Computed values

Crystal & Symmetry & expt. & Functional & Calculated band gap [eV] \\
\hline
Al$_{4}$P$_{3}$Sb & I$\bar{4}$2m, #121 & - & HISS & 2.0 \\
cadmium selenide & Cmc2$_{1}$, #36 & CdSe (hexagonal, P63mc): band gap 1.74 eV & revTPSS & 0.8 \\